Calculated properties

Q: What does PBEsol give for MgAgNiAl (#216)?
A: The Debye temperature ΘD from the average sound velocity is 354.7 K.

Task: estimate the PBEsol result for Ag2SnGeTe4 (#42).
Answer: Debye temperature ΘD from the average sound velocity 148.4 K

Q: What does PBEsol give for YNiP2 (I-4m2)?
A: The Debye temperature ΘD from the average sound velocity is 521.0 K.

Task: estimate the PET-OMAD-S (machine-learned potential) result for W3PN2 (R32).
Answer: Debye temperature ΘD from the average sound velocity 329.6 K

Task: estimate the r2SCAN result for GeV3C3Sn (#38).
Answer: Debye temperature ΘD from the average sound velocity 361.3 K

Q: What does HSEsol give for MgCdZnO3 (#160)?
A: The Debye temperature ΘD from the average sound velocity is 354.9 K.

Q: What does SevenNet-0+D3(BJ) (machine-learned potential) give for Ba2CN2Cl2 (#12)?
A: The Debye temperature ΘD from the average sound velocity is 195.6 K.

Q: What does HISS give for Ti3W3Ge2Si (#189)?
A: The Debye temperature ΘD from the average sound velocity is 414.0 K.

Task: estimate the r2SCAN result for NaLiSn2F6 (#146) (remark: doubtful).
Answer: Debye temperature ΘD from the average sound velocity 200.1 K

Task: estimate the r2SCAN result for La2AgMg (Amm2).
Answer: Debye temperature ΘD from the average sound velocity 165.3 K

Q: What does PBEsol give for NbW (#129)?
A: The Debye temperature ΘD from the average sound velocity is 348.0 K.

Q: What does PBEsol give for MgHgZn3Se5 (R3m)?
A: The Debye temperature ΘD from the average sound velocity is 224.3 K.